First-principles data

| formula | space group | system | theory | remark | result |
|---|---|---|---|---|---|
| LiNi3AlO5 | C2/m | temperature: 300, mass of: Al, mass: 110.4 | Boltzmann equation in r²SCAN+U, with Al's mass set to 110.4 | without scattering by spins | r2SCAN+U Boltzmann-transport lattice thermal conductivity κ_lat at room temperature, averaged over x, y and z, with the mass of one element artificially changed 10.14 W m⁻¹ K⁻¹; phonon thermal conductivity κph in the best heat-conducting direction at room temperature with the mass of one atomic species altered (Boltzmann transport, r2SCAN with a Hubbard U correction) 12.02 W m⁻¹ K⁻¹; lowest directional κL at room temperature (r2SCAN+U, phonon BTE, one element's mass altered) 8.50 W m⁻¹ K⁻¹; lattice thermal conductivity anisotropy ratio κ_max/κ_min at room temperature (BTE, r2SCAN+U, one element's mass changed) 1.41; r2SCAN+U BTE mean phonon thermal conductivity κph at room temperature with no isotope disorder and the mass of one element substituted 10.21 W m⁻¹ K⁻¹; a-axis lattice thermal conductivity at room temperature (BTE, r2SCAN+U, atomic mass of one element modified) 11.99 W m⁻¹ K⁻¹ |
| Al1 Sb1 Te1 Zn1 | Pmm2, #25 | carriers: holes, per-atom: 0.1 | r2SCAN | - | superconducting Tc at 0.1 holes/atom (r2SCAN) 0.2 K; anisotropic Tc at a doping of 0.1 holes per atom (r2SCAN) 0.2 K; e-ph coupling parameter for 0.1 doped holes per atom using the r²SCAN functional 0.35; logarithmic average frequency of the Eliashberg function α²F(ω) from r2SCAN with 0.1 doped holes per atom 9.8 meV |
| Cu1 K1 Te2 | P2₁/c, #14 | - | r2SCAN | - | elastic shear modulus 10 GPa; modulus of elasticity 27 GPa |
| SrPrCuGaO5 | Cc | - | r2SCAN | - | elastic shear modulus 57 GPa; modulus of elasticity 147 GPa |